DFT results

crystal, space group, functional, optical absorption per unit volume of a small spherical particle in water between 400 and 700 nm [μm²/μm³], optical absorption per unit volume of a small spherical particle in water between 700 and 1350 nm [μm²/μm³]
BaPt₂ZnGa intermetallic, I-4m2, DFT (r2SCAN), 20, 6.6
Pt₂RhAl intermetallic, Cmmm, DFT (r2SCAN), 15, 4.0
erbium osmium germanide (Er₄Os₇Ge₆), Im-3m, DFT (r2SCAN), 13, 5.1
V₂FeRu intermetallic, P4/mmm, DFT (r2SCAN), 7.3, 4.4
niobium rhodium carbide (Nb₃RhC), Cmcm, DFT (r2SCAN), 13, 3.8
RhGeO₄, Cmmm, DFT (r2SCAN), 6.2, 10
Sc₅PtAu₂ intermetallic, Pbam, DFT (r2SCAN), 19, 6.1
Sr₂InGa₂ intermetallic, P4/mbm, DFT (r2SCAN), 20, 5.5